DFT results

Within LDA, the antipolar Pbca phase of ZrO<sub>2</sub> with Ba substituted on 3.12% of the cation sites and 1.56% of the O sites vacant for charge compensation (polar-phase (111) in-plane lattice, ε<sub>∥</sub> = -3%, this phase in its lowest-energy epitaxial orientation, single quasirandom Zr<sub>31</sub>BaO<sub>63</sub> supercell) (remark: not checked against measurements) is found to have a shortest edge of the pseudocubic cell of 4.948 Å, a middle edge of the pseudocubic cell of 5.017 Å and a longest edge of the pseudocubic cell of 5.167 Å.
Within LDA, the antipolar Pbca phase of HfO<sub>2</sub> with Ca substituted on 3.12% of the cation sites and 1.56% of the O sites vacant for charge compensation (polar-phase (111) in-plane lattice, ε<sub>∥</sub> = +3%, this phase in its lowest-energy epitaxial orientation, single quasirandom Hf<sub>31</sub>CaO<sub>63</sub> supercell) (remark: not checked against measurements) is found to have a shortest edge of the pseudocubic cell of 5.037 Å, a middle edge of the pseudocubic cell of 5.072 Å and a longest edge of the pseudocubic cell of 5.250 Å.
Within r²SCAN, La,Nb:HfO<sub>2</sub>, orthorhombic Pbcn, 3.12% La + 3.12% Nb on cation sites (unstressed, disorder represented by a single Hf<sub>30</sub>LaNbO<sub>64</sub> quasirandom cell) (remark: not checked against measurements) is found to have a shortest edge of the pseudocubic cell of 4.926 Å, a middle edge of the pseudocubic cell of 5.233 Å and a longest edge of the pseudocubic cell of 5.747 Å.
Within GGA-PBEsol, cadmium-doped o-Hf<sub>0.5</sub>Zr<sub>0.5</sub>O<sub>2</sub> (Pbcn), dopant content 3.12% of cation sites, compensating oxygen-vacancy content 1.56% of oxygen sites (unstressed, disorder represented by a single Zr<sub>16</sub>Hf<sub>15</sub>CdO<sub>63</sub> quasirandom cell) (remark: not checked against measurements) is found to have a shortest edge of the pseudocubic cell of 4.964 Å, a middle edge of the pseudocubic cell of 5.201 Å and a longest edge of the pseudocubic cell of 5.686 Å.
Within r2SCAN+rVV10, P21/c ZrO<sub>2</sub> with 6.25% of the cations replaced by Pb, charge-balanced by O vacancies at 3.12% site concentration (unstressed, disorder represented by a single Zr<sub>30</sub>Pb<sub>2</sub>O<sub>62</sub> quasirandom cell) (remark: not checked against measurements) is found to have a shortest edge of the pseudocubic cell of 5.136 Å, a middle edge of the pseudocubic cell of 5.220 Å and a longest edge of the pseudocubic cell of 5.337 Å.
Within r2SCAN+rVV10, germanium-doped Hf<sub>0.5</sub>Zr<sub>0.5</sub>O<sub>2</sub> in the polar Pca2_1 phase, Ge on 6.25% of cation sites (polar-phase (111) in-plane lattice, ε<sub>∥</sub> = +2%, this phase in its lowest-energy epitaxial orientation, single quasirandom Hf<sub>15</sub>Zr<sub>15</sub>Ge<sub>2</sub>O<sub>64</sub> supercell) (remark: not checked against measurements) is found to have a shortest edge of the pseudocubic cell of 5.051 Å, a middle edge of the pseudocubic cell of 5.073 Å and a longest edge of the pseudocubic cell of 5.331 Å.
monoclinic HfO<sub>2</sub> (P21/c) (lattice-matched to the polar phase's (001) plane under +2% biaxial strain, in its own preferred orientation by energy) was studied in r2SCAN+rVV10 (remark: not checked against measurements), where its shortest edge of the pseudocubic cell equals 5.115 Å, its middle edge of the pseudocubic cell equals 5.119 Å and its longest edge of the pseudocubic cell equals 5.336 Å.
Within r2SCAN+rVV10, Pca2₁ Hf<sub>0.5</sub>Zr<sub>0.5</sub>O<sub>2</sub> with 6.25% Ga on cation sites, compensated by vacancies on 1.56% of O sites (polar-phase (111) in-plane lattice, ε<sub>∥</sub> = +1%, this phase in its lowest-energy epitaxial orientation, single quasirandom Hf<sub>15</sub>Zr<sub>15</sub>Ga<sub>2</sub>O<sub>63</sub> supercell) (remark: not checked against measurements) is found to have a shortest edge of the pseudocubic cell of 5.041 Å, a middle edge of the pseudocubic cell of 5.071 Å and a longest edge of the pseudocubic cell of 5.270 Å.
Within r2SCAN+rVV10, tetragonal (P42/nmc) HfO2 with La on 3.12% of the cation sites and Ta on 3.12% of the cation sites (stress-free, one quasi-random Hf30LaTaO64 cell) (remark: not checked against measurements; the tetragonal cell is distorted, and is tetragonal only on average) is found to have a shortest edge of the pseudocubic cell of 5.078 Å, a middle edge of the pseudocubic cell of 5.080 Å and a longest edge of the pseudocubic cell of 5.190 Å.
Within LDA, P21/c ZrO<sub>2</sub> with 6.25% of the cations replaced by Y, charge-balanced by O vacancies at 1.56% site concentration (polar-phase (001) in-plane lattice, ε<sub>∥</sub> = -1%, this phase in its lowest-energy epitaxial orientation, single quasirandom Zr<sub>30</sub>Y<sub>2</sub>O<sub>63</sub> supercell) (remark: not checked against measurements) is found to have a shortest edge of the pseudocubic cell of 4.981 Å, a middle edge of the pseudocubic cell of 5.168 Å and a longest edge of the pseudocubic cell of 5.309 Å.
Within r²SCAN, ZrO<sub>2</sub>:Ti (6.25 cat%) in the monoclinic P21/c phase (polar-phase (001) in-plane lattice, ε<sub>∥</sub> = 0%, this phase in its lowest-energy epitaxial orientation, single quasirandom Zr<sub>30</sub>Ti<sub>2</sub>O<sub>64</sub> supercell) (remark: not checked against measurements) is found to have a shortest edge of the pseudocubic cell of 5.053 Å, a middle edge of the pseudocubic cell of 5.286 Å and a longest edge of the pseudocubic cell of 5.288 Å.
the antipolar Pbca phase of Hf<sub>0.5</sub>Zr<sub>0.5</sub>O<sub>2</sub> with Al substituted on 6.25% of the cation sites and 1.56% of the O sites vacant for charge compensation (polar-phase (001) in-plane lattice, ε<sub>∥</sub> = -1%, this phase in its lowest-energy epitaxial orientation, single quasirandom Hf<sub>15</sub>Zr<sub>15</sub>Al<sub>2</sub>O<sub>63</sub> supercell) was studied in GGA-PBEsol (remark: not checked against measurements), where its shortest edge of the pseudocubic cell equals 4.964 Å, its middle edge of the pseudocubic cell equals 5.072 Å and its longest edge of the pseudocubic cell equals 5.178 Å.
Within LDA, polar orthorhombic (Pca21) Hf0.5Zr0.5O2 with Y on 6.25% of the cation sites and compensating vacancies on 1.56% of the O sites (clamped to the polar phase's (111) plane at -1% biaxial strain, in its own lowest orientation, one quasi-random Hf15Zr15Y2O63 cell) (remark: not checked against measurements) is found to have a shortest edge of the pseudocubic cell of 5.005 Å, a middle edge of the pseudocubic cell of 5.028 Å and a longest edge of the pseudocubic cell of 5.180 Å.
HfO<sub>2</sub>:Ti (12.5 cat%) in the monoclinic P21/c phase (polar-phase (111) in-plane lattice, ε<sub>∥</sub> = +2%, this phase in its lowest-energy epitaxial orientation, single quasirandom Hf<sub>28</sub>Ti<sub>4</sub>O<sub>64</sub> supercell) was studied in LDA (remark: not checked against measurements), where its shortest edge of the pseudocubic cell equals 4.848 Å, its middle edge of the pseudocubic cell equals 5.018 Å and its longest edge of the pseudocubic cell equals 5.226 Å.
monoclinic (P21/c) HfO2 with Y on 12.5% of the cation sites and compensating vacancies on 3.12% of the O sites, with the dopants clustered on neighbouring sites (no external stress, supercell composition Hf<sub>28</sub>Y<sub>4</sub>O<sub>62</sub>) was studied in HSE (remark: not checked against measurements), where its shortest edge of the pseudocubic cell equals 5.178 Å, its middle edge of the pseudocubic cell equals 5.192 Å and its longest edge of the pseudocubic cell equals 5.335 Å.
Within r²SCAN, P21/c Hf<sub>0.5</sub>Zr<sub>0.5</sub>O<sub>2</sub> with 9.38% of the cations replaced by Mg, charge-balanced by O vacancies at 4.69% site concentration (unstressed, disorder represented by a single Zr<sub>15</sub>Hf<sub>14</sub>Mg<sub>3</sub>O<sub>61</sub> quasirandom cell) (remark: not checked against measurements) is found to have a shortest edge of the pseudocubic cell of 5.146 Å, a middle edge of the pseudocubic cell of 5.155 Å and a longest edge of the pseudocubic cell of 5.301 Å.
Within r²SCAN, monoclinic (P21/c) ZrO<sub>2</sub> with La on 3.12% and Al on 3.12% of cation sites and compensating vacancies on 1.56% of O sites (unstressed, disorder represented by a single Zr<sub>30</sub>LaAlO<sub>63</sub> quasirandom cell) (remark: not checked against measurements) is found to have a shortest edge of the pseudocubic cell of 5.157 Å, a middle edge of the pseudocubic cell of 5.209 Å and a longest edge of the pseudocubic cell of 5.345 Å.
Within GGA-PBEsol, P42/nmc-phase Hf<sub>0.5</sub>Zr<sub>0.5</sub>O<sub>2</sub> whose cation sites are 6.25% Er and whose O sites are 1.56% vacant, the vacancies compensating the dopant (polar-phase (001) in-plane lattice, ε<sub>∥</sub> = -2%, this phase in its lowest-energy epitaxial orientation, single quasirandom Hf<sub>15</sub>Zr<sub>15</sub>Er<sub>2</sub>O<sub>63</sub> supercell) (remark: not checked against measurements) is found to have a shortest edge of the pseudocubic cell of 4.948 Å, a middle edge of the pseudocubic cell of 5.117 Å and a longest edge of the pseudocubic cell of 5.147 Å.
Within GGA-PBEsol, HfO<sub>2</sub>:Si (6.25 cat%) in the monoclinic P21/c phase (polar-phase (111) in-plane lattice, ε<sub>∥</sub> = 0%, this phase in its lowest-energy epitaxial orientation, single quasirandom Hf<sub>30</sub>Si<sub>2</sub>O<sub>64</sub> supercell) (remark: not checked against measurements; the monoclinic phase is strongly distorted) is found to have a shortest edge of the pseudocubic cell of 5.017 Å, a middle edge of the pseudocubic cell of 5.152 Å and a longest edge of the pseudocubic cell of 5.387 Å.
P42/nmc-phase Hf<sub>0.5</sub>Zr<sub>0.5</sub>O<sub>2</sub> whose cation sites are 3.12% Mg and whose O sites are 1.56% vacant, the vacancies compensating the dopant (polar-phase (111) in-plane lattice, ε<sub>∥</sub> = 0%, this phase in its lowest-energy epitaxial orientation, single quasirandom Zr<sub>16</sub>Hf<sub>15</sub>MgO<sub>63</sub> supercell) was studied in r²SCAN (remark: not checked against measurements), where its shortest edge of the pseudocubic cell equals 5.079 Å, its middle edge of the pseudocubic cell equals 5.084 Å and its longest edge of the pseudocubic cell equals 5.206 Å.
antipolar orthorhombic (Pbca) HfO2 with Al on 6.25% of the cation sites, Y on 6.25% of the cation sites and compensating vacancies on 3.12% of the O sites (stress-free, one quasi-random Hf28Al2Y2O62 cell) was studied in r²SCAN (remark: not checked against measurements), where its shortest edge of the pseudocubic cell equals 5.026 Å, its middle edge of the pseudocubic cell equals 5.064 Å and its longest edge of the pseudocubic cell equals 5.212 Å.
Within r2SCAN+rVV10, monoclinic (P21/c) HfO2 with Sc on 3.12% of the cation sites and F on 1.56% of the anion sites (stress-free, one quasi-random Hf31ScO63F cell) (remark: not checked against measurements) is found to have a shortest edge of the pseudocubic cell of 5.093 Å, a middle edge of the pseudocubic cell of 5.180 Å and a longest edge of the pseudocubic cell of 5.264 Å.
Al/Ga co-doped Hf<sub>0.5</sub>Zr<sub>0.5</sub>O<sub>2</sub> (3.12/3.12 cat.%, antipolar o-phase, Pbca) with 1.56% of its O sites vacant for charge balance (unstressed, disorder represented by a single Hf<sub>15</sub>Zr<sub>15</sub>AlGaO<sub>63</sub> quasirandom cell) was studied in LDA (remark: not checked against measurements), where its shortest edge of the pseudocubic cell equals 4.956 Å, its middle edge of the pseudocubic cell equals 5.011 Å and its longest edge of the pseudocubic cell equals 5.170 Å.
Al,Ta:HfO<sub>2</sub>, orthorhombic Pbcn, 6.25% Al + 6.25% Ta on cation sites (unstressed, disorder represented by a single Hf<sub>28</sub>Al<sub>2</sub>Ta<sub>2</sub>O<sub>64</sub> quasirandom cell) was studied in LDA (remark: not checked against measurements), where its shortest edge of the pseudocubic cell equals 4.849 Å, its middle edge of the pseudocubic cell equals 5.105 Å and its longest edge of the pseudocubic cell equals 5.597 Å.
the antipolar Pbca phase of HfO<sub>2</sub> with Pb substituted on 9.38% of the cation sites and 4.69% of the O sites vacant for charge compensation (unstressed, disorder represented by a single Hf<sub>29</sub>Pb<sub>3</sub>O<sub>61</sub> quasirandom cell) was studied in r2SCAN+rVV10 (remark: not checked against measurements), where its shortest edge of the pseudocubic cell equals 5.027 Å, its middle edge of the pseudocubic cell equals 5.123 Å and its longest edge of the pseudocubic cell equals 5.259 Å.
polar orthorhombic (Pca21) HfO2 with Ce on 6.25% of the cation sites (clamped to the polar phase's (001) plane at 0% biaxial strain, in its own lowest orientation, one quasi-random Hf30Ce2O64 cell) was studied in r²SCAN (remark: not checked against measurements), where its shortest edge of the pseudocubic cell equals 5.058 Å, its middle edge of the pseudocubic cell equals 5.089 Å and its longest edge of the pseudocubic cell equals 5.268 Å.
antipolar HfO<sub>2</sub> (orthorhombic, Pbca, No. 61) with site occupancies of 6.25% V (cation) and 3.12% N (anion) (unstressed, disorder represented by a single Hf<sub>30</sub>V<sub>2</sub>O<sub>62</sub>N<sub>2</sub> quasirandom cell) was studied in GGA-PBEsol (remark: not checked against measurements), where its shortest edge of the pseudocubic cell equals 4.973 Å, its middle edge of the pseudocubic cell equals 5.034 Å and its longest edge of the pseudocubic cell equals 5.202 Å.
titanium-doped Hf<sub>0.5</sub>Zr<sub>0.5</sub>O<sub>2</sub> in the polar Pca2_1 phase, Ti on 6.25% of cation sites (polar-phase (111) in-plane lattice, ε<sub>∥</sub> = -1%, this phase in its lowest-energy epitaxial orientation, single quasirandom Hf<sub>15</sub>Zr<sub>15</sub>Ti<sub>2</sub>O<sub>64</sub> supercell) was studied in r²SCAN (remark: not checked against measurements), where its shortest edge of the pseudocubic cell equals 5.012 Å, its middle edge of the pseudocubic cell equals 5.047 Å and its longest edge of the pseudocubic cell equals 5.236 Å.
Within LDA, P42/nmc-phase ZrO<sub>2</sub> whose cation sites are 6.25% Mg and whose O sites are 3.12% vacant, the vacancies compensating the dopant (unstressed, disorder represented by a single Zr<sub>30</sub>Mg<sub>2</sub>O<sub>62</sub> quasirandom cell) (remark: not checked against measurements) is found to have a shortest edge of the pseudocubic cell of 5.026 Å, a middle edge of the pseudocubic cell of 5.029 Å and a longest edge of the pseudocubic cell of 5.083 Å.
tetragonal ZrO<sub>2</sub> in P42/nmc with La at 6.25% and Gd at 6.25% of the cation sites and O vacancies at 3.12% of the O sites for charge neutrality (unstressed, disorder represented by a single Zr<sub>28</sub>La<sub>2</sub>Gd<sub>2</sub>O<sub>62</sub> quasirandom cell) was studied in LDA (remark: not checked against measurements), where its shortest edge of the pseudocubic cell equals 5.092 Å, its middle edge of the pseudocubic cell equals 5.094 Å and its longest edge of the pseudocubic cell equals 5.122 Å.
barium and tungsten co-doped tetragonal-phase ZrO<sub>2</sub> (P42/nmc), at 6.25% and 6.25% of cation sites, respectively (unstressed, disorder represented by a single Zr<sub>28</sub>Ba<sub>2</sub>W<sub>2</sub>O<sub>64</sub> quasirandom cell) was studied in r²SCAN (remark: not checked against measurements; the tetragonal cell is distorted, and is tetragonal only on average), where its shortest edge of the pseudocubic cell equals 5.155 Å, its middle edge of the pseudocubic cell equals 5.177 Å and its longest edge of the pseudocubic cell equals 5.270 Å.
Within LDA, HfO<sub>2</sub> in the monoclinic P21/c structure with 1.56% O-site vacancies, uncompensated (no external stress, supercell composition Hf<sub>32</sub>O<sub>63</sub>) (remark: not checked against measurements) is found to have a shortest edge of the pseudocubic cell of 5.045 Å, a middle edge of the pseudocubic cell of 5.144 Å and a longest edge of the pseudocubic cell of 5.204 Å.